DFT results

formula; symmetry; case; method; remark; result
gas-phase reaction cyclo[CH(CH(CH3)2)CH2CH2CH(CH3)CH2CH2] → cyclo[CH(CH3)CH2CH2CHCH2CH2] + CH3CHCH3; -; -; rev-vdW-DF2//PBE0-D3(BJ); not checked against measurements; enthalpy of reaction at 298 K 326.4 kJ/mol
amorphous GaZnO_x (Ga/Zn = 1/2); -; "O atom (neighbours Ga at 1.82 Å (which has 3 O), Zn at 1.95 Å (5 O), Zn at 1.96 Å (4 O); 3.78 Å from the defect) at interstitial H (charge 0; as a hydroxyl; nearest metals Ga at 2.4 Å, Zn at 2.5 Å, Ga at 2.6 Å, Zn at 2.7 Å and Zn at 2.8 Å)"; r2SCAN meta-GGA; "a learned potential made the glass; this form is never the stable one in HSE06"; "integrated s spin density within the atom's PAW sphere 0.008 electrons; p-orbital spin population in the atom's PAW sphere 0.067 electrons"
gas-phase dissociative ionization e⁻ + TiCp(OH)2 → TiCp(OH) + OH⁺ + 2 e⁻; -; -; ωB97M-V//ωB97X-D3(BJ); not checked against measurements; 0 K thermochemical threshold energy 17.79 eV
Ir(111)-supported W5 cluster; -; lowest-energy structure found, unreacted with the surface; RPBE; the same calculation in r2SCAN+rVV10 missed its lab check; "energy gain per atom on clustering of isolated adatoms (positive if clustering is favorable) 0.28 eV; detachment energy of one atom to an isolated adatom 0.64 eV; E/atom above the bulk metal 1.25 eV; E_bind per atom, free-atom reference (positive = stable) 6.41 eV; dissociation energy into adsorbed 3-atom and 2-atom clusters 1.07 eV"
a regular Al-O bond near the interface of amorphous Al2O3 on amorphous InGaZn4O7; -; 2.9 Å into the amorphous Al2O3 from interface 1, total charge 0, reaction: Al-O + H2 → Al-H + H-O; HISS; "one path at one site in one model; not checked against measurements"; reverse energy barrier 0.18 eV
O vacancy in low-density a-InGaZnO4 (density 5.24 g/cm³); -; model 2 (168 atoms/cell); r²SCAN + transition-state theory; "a learned potential made the glass; not checked against measurements"; "E_a from an Arrhenius fit of the defect diffusivity over 100–400 °C, charge state +2 1.38 eV; lg(D_0 / cm² s⁻¹), charge state +2, Arrhenius fit over 100–400 °C -2.2"
a-HfO2 with an OH site density of 6.7 sites/nm²; -; "reaction O-H* + Hf(OtBu)4 → O-Hf(OtBu)3* + tBuOH (Hf(OtBu)4 = tetrakis(tert-butoxo)hafnium) at a full inhibitor layer of bis(dimethylamino)dimethylsilane (bound by SiMe2(NMe2)2 + H* → SiC4H12N* + C2H7N; 1.7 per nm²), less one molecule per cell,, A = 1.19 nm² per cell"; HSE06-D3(BJ)//r²SCAN+rVV10; "not checked against measurements; one patch of a glass that a learned potential made"; "TS energy relative to separated reactants -1.14 eV; ΔE_TS = E_TS(with inhibitor) − E_TS(without inhibitor), best site on each surface 1.00 eV; energy of the adsorbed products relative to the separated reactants -1.50 eV; reaction energy between isolated reactants and isolated products -1.20 eV"
clean TiN(100) vs. a-SiO2 with 4.1 OH/nm²; -; "initial uptake of tricarbonyl(trimethylenemethane)ruthenium after the inhibitor butyltrihydroxysilane (100 Pa; a layer with a one-molecule gap in each cell wherever it stays), p_precursor = 10 Pa"; transition-state theory on optB88-vdW//r²SCAN+rVV10 (no better than guessing on published processes); "r2SCAN+rVV10 missed its lab check on sticking probabilities; first steps on ideal surfaces, not a film's selectivity; one patch of a glass that a learned potential made; the limits are for a further step that takes 1 s or no time; the reference surface relaxed to a lower form; the slab has a lower form; this approach missed its lab check on selectivity; uptake on SiO2 may be too high; uptake on TiN(100) may be too low"; "lower-bound estimate of the decadic logarithm of the uptake-rate ratio of TiN(100) to SiO2 at 250 °C -33.3; lower-bound estimate of the decadic logarithm of the uptake-rate ratio of TiN(100) to SiO2 at 350 °C -28.1; upper estimate of the log10 relative uptake rate, TiN (100) versus SiO2, at 250 °C -28.6; upper estimate of the log10 relative uptake rate, TiN (100) versus SiO2, at 350 °C -22.1"
methyl-terminated amorphous SiO2 with residual OH (2.8 Si-CH3 and 1.4 OH per nm²), a model of SiOCH; -; (ethylcyclopentadienyl)(pyrrolyl)ruthenium adsorbed, A = 1.45 nm² per cell; transition-state theory on ωB97M-V//r²SCAN+rVV10; "not checked against measurements; one patch of a glass that a learned potential made; the slab may have a lower form"; "Arrhenius activation energy E_a,des for desorption of the intact molecule, T = 250 °C 0.98 eV; decadic logarithm of the molecular desorption rate constant in s⁻¹ at 150 °C 6.7; decadic logarithm of the molecular desorption rate constant in s⁻¹ at 250 °C 8.9; decadic logarithm of the molecular desorption rate constant in s⁻¹ at 350 °C 10.4; decadic logarithm of the molecular desorption rate constant in s⁻¹ at 450 °C 11.5"
Si3Ge:Al (P-4m2, 12.5% of Ge sites, [Al] = 1.5×10²¹ cm⁻³); -; ordered alloy phase, periodic dopants in the neutral charge state, undoped r2SCAN lattice vectors, spin-orbit effects omitted; TASK on r²SCAN geometries; not checked against measurements; hole–dopant scattering potential (rms matrix element × cell volume) for states 0.81 Å⁻¹ apart and 0.34 eV from the band edge 99 eV Å³
free-standing (10-10) film of 2 cation layers cut from hexagonal (P-3m1) La2O3; -; indices in the a, b, c = 3.9, 3.9, 6.1 Å setting, adsorbate-free; r²SCAN+rVV10; "not checked against measurements; it may have no barrier to the lower form; only metastable; the k-mesh can miss a band edge"; E_vac − E_CBM(bulk) averaged over both faces 1.68 eV
the reaction RuOF4* + AlH2* → RuOF3* + AlH2F* on Ru(0001); -; -; rev-vdW-DF2; this method puts whole depositions too far uphill; ΔE of reaction with adsorbates at infinite separation -2.25 eV
hexagonal Pt3Zr5; P63/mcm; r²SCAN geometry; DFT (PBEsol); -; average carrier speed at the Fermi level 2.55 ×10⁵ m/s
reaction 6 Al(CH3CH(CH2)CH3)3(g) + Ru(CO)4(g) → RuAl6(s) + 9 CH3CH(CH3)CH3(g) + 9 CH3C(CH2)CH3(g) + 4 CO(g); -; -; ωB97M(2) with measured sublimation enthalpies and rev-vdW-DF2's formation energy of the solid; the same calculation in ωB97M-V missed its lab check; ΔH_r at 298 K -0.64 eV
P63mc phase of ZnO incorporating 1.2×10²¹ Hf atoms per cm³ in place of 2.78% of its Zn atoms; -; periodic neutral impurities, r2SCAN lattice of the undoped host, spin-orbit coupling neglected; HSE06 on r²SCAN geometries; not checked against measurements; "Fermi energy measured from the bottom of the conduction band for rigid filling of the undoped host bands with as many electrons 1.663 eV; g(E_F) of the undoped host in the rigid-band model at equal electron concentration 2.9e+21 per eV per cm³"
capacitor stack at 0 V (film: wurtzite Ga0.67Sc0.33N (0001), both electrodes: N-terminated MoN (0001)); -; 8 cation monolayers, alloy ordered with zigzag chains of the minor cation, misfit taken up by straining the NiAs-type MoN, atomically abrupt interfaces, no domain walls; PBEsol on r²SCAN+rVV10 geometries; "the same calculation in HSE06 missed its lab check; an electrode reconstructed"; "E_C − E_F at the interface that the polarisation points away from 2.50 eV; conduction-band offset from the electrode Fermi level (P toward the interface) 2.28 eV; hole barrier height for polarization directed away from the interface 0.53 eV; p-type Schottky barrier with polarisation pointing towards the interface 0.74 eV"
Mo substituting for S in an isolated 2H-MoS2 monolayer biaxially stretched by 4%; -; -; rev-vdW-DF2; -; stable defect charge q (E_F = midgap) 0.00 e
amorphous InZnO_x (In/Zn = 5/1); -; "In atom (bonded to 5 O; 3.30 Å from the defect) at an O vacancy holding two H (charge +2; as one H on metal and a hydroxyl; the missing O was bonded to 3 In; nearest metals In at 2.1 Å, In at 2.1 Å, In at 2.3 Å, In at 3.4 Å and In at 3.6 Å)"; r2SCAN meta-GGA; "not checked against measurements; a learned potential made the glass; includes a lasting rearrangement of the glass; without the cell's charged background, about 0.2 eV higher per unit of positive charge; with the core hole its sign may differ"; "initial-state In 1s core-level shift (CLS) from the mean In binding energy in the defect-free film 0.33 eV; In 1s binding energy shift in the initial-state approximation, relative to the same atom without the defect 0.27 eV"
anatase polymorph of TiO2 with 1 La and 1 Sb incorporated substitutionally at Ti sites for every 8 formula units; -; minimum-energy configuration among those examined, symmetry P1, at zero applied stress; DFT (PBEsol); not checked against measurements; "frequency of the lowest optical mode at Γ in the 24-atom cell without LO-TO splitting 41 cm⁻¹; frequency of the highest zone-center optical mode (24 atoms per cell, no LO/TO splitting) 870 cm⁻¹"
an adlayer of atomic Br on Al-terminated Al3Ti(110); -; 1.4 nm² cell; r²SCAN+rVV10//rev-vdW-DF2; "not checked against measurements; the surface itself rearranges; may be far too high, as forms that rebuild the surface were set aside"; "E_form per adsorbate (mean, 8.6 nm⁻², Br2(g) reference) -1.92 eV; E_form per adsorbate (mean, 10.0 nm⁻², Br2(g) reference) -1.74 eV"
MoOI4(ads) → MoI4(ads) + O(ads) on Si-terminated tetragonal MoSi2(112); -; -; harmonic transition-state theory on RPBE//rev-vdW-DF2; "the surface itself rearranges; an earlier saddle may be higher"; "lg(k_fwd/s⁻¹) at 200 °C 6.0; lg(k_fwd/s⁻¹) at 300 °C 7.1; lg(k_fwd/s⁻¹) at 400 °C 7.8"
thermal RhAl ALD sequence [RhCl(CO)2]2/purge/Al(CH3)3/purge/H2/purge on Al/Rh-terminated RhAl(110); -; doses: 10 Pa for 2 s then 100 Pa for 10 s then 100 Pa for 10 s, with 5 s purges; a mean-field microkinetic model on optB88-vdW//rev-vdW-DF2 (worse than guessing on published processes); "this model missed its lab check; growth from the precursor alone may be false; the model has no sink for the precursor's carbon, so any that stays limits growth; no sign that the precursor is stable; a dose's limit may be the assumed depth at some temperatures"; atomic layer deposition window, upper temperature (scanned 50–400 °C) 300 °C
La interstitial in carbon-doped oxide (SiCOH) with CH3:Si = 2:3; -; E_F = (E_VBM + E_CBM)/2; PBEsol on r²SCAN geometries; "not checked against measurements; the glass is a bond-switching model; a higher charge may be more stable"; stable charge state q 1 e
baddeleyite (ZrO2); -; interstitial C atom, charge -1, spin 1/2, about C1 symmetry, nucleus: O with 3 Zr at 2.04 to 2.16 Å, 2.67 Å from the atom with the most spin; HSE06 hybrid DFT; this charge is never the stable one; "isotropic hyperfine interaction with the oxygen-17 nucleus -12.5 MHz; ¹⁷O dipolar hyperfine coupling T (A∥ = a_iso + 2T) -5.17 MHz; C_Q(¹⁷O) 0.89 MHz; η_EFG 0.83; spin-up minus spin-down electron count in the atom's Voronoi cell 0.033 electrons; PAW-sphere s spin population of the atom 0.002 electrons"
transition state of the gas-phase ligand exchange Ir(acac)(CO)2 + AlCl3 → IrCl(CO)2 + Al(acac)Cl2; -; "singlet path, step 1 of 2; acac: acetylacetonate"; ωB97X-D3(BJ); -; "imaginary frequency magnitude 74 cm⁻¹; Σq_Hirshfeld (atoms of reactant 1) 0.23 e"
O vacancy near the amorphous SiO2/amorphous InGaZnO4 interface (model 2); -; distance to interface 1 = 1.7 Å, in a-SiO2, Si coordination number 2; r2SCAN meta-GGA; "one site in one model; shallow levels aren't counted; includes a wider rearrangement of the stack"; "most stable defect charge state with the Fermi energy at the amorphous InGaZnO4 valence-band edge 2 e; stable charge state at the CBM of amorphous InGaZnO4 0.00 e"
O(Hf)3 dangling-bond defect near the a-HfO2/ML-WS2 interface; -; 1.5 Å deep in a-HfO2, measured from interface 2; HSE06+D3(BJ); "one site in one model; a metastable level; the defect moves or rebonds away from this site; this method missed its lab check"; "thermodynamic charge transition level ε(+1/0) relative to the valence band maximum of monolayer WS2 0.37 eV; transition level below conduction band of monolayer WS2 (+1/0) 1.69 eV; (+1/0) charge transition level above the VBM of amorphous HfO2 1.71 eV; E_C − E_t (+1/0, a-HfO2) 3.84 eV"
wurtzite AlN doped with Si (12.5% of cation sites), charge-compensated by cation vacancies (4.17% of cation sites); -; zero external stress, random alloy modelled by one Al40Si6N48 SQS; DFT (PBEsol); -; √(C_33^D/ρ) 10.56 km/s
one added water molecule (whole or as two hydroxyls) in amorphous In-Ga-Zn oxide (In:Ga:Zn = 3:1:1); -; at a site beside a void where it rests at charge 0 as a whole molecule, with O bonded to In at 2.33 Å, In at 2.59 Å, Fermi level at the conduction band minimum, against water vapour; r2SCAN meta-GGA; "a learned potential made the glass; not checked against measurements, and a related check on crystals missed; without dispersion; one site in one model"; formation energy at charge 0 -0.80 eV
AlH2 adsorbate on γ-phase TiAl(110) with Al termination; -; -; rev-vdW-DF2; some starts fell apart, so it may be short-lived; "shortest aluminum-aluminum bond from adsorbate to surface 2.60 Å; closest Al(ads)–Ti(surf) contact 2.65 Å; closest H(ads)–Al(surf) contact 1.72 Å; longest Al-H bond length in the adsorbate 1.82 Å"
wurtzite AlN with Zn on 16.7% of the cation sites and V on 8.33% of the cation sites; -; stress-free, one quasi-random Al36Zn8V4N48 cell; HSE06 hybrid DFT; not checked against measurements; "a-axis lattice constant 3.137 Å; unit-cell dimension along the c axis 5.023 Å"
Si; -; substitutional Al atom neighboring an interstitial Ni atom, charge 0, spin 1/2, about Cs symmetry, nucleus: Si with 4 Si at 2.34 to 2.36 Å, 4.51 Å from the atom with the most spin, mean of 2 alike; PBEsol on HSE06 geometries; the isotropic part lacks core polarization; "²⁹Si isotropic hf coupling (A_xx + A_yy + A_zz)/3 -10.7 MHz; ²⁹Si dipolar hyperfine coupling T (A∥ = a_iso + 2T) -2.93 MHz"